| compound | symmetry | method | volume per atom [Å3/atom] |
|---|---|---|---|
| CrNbS4 | Cmmm, no. 65 | DFT-PBEsol | 18 |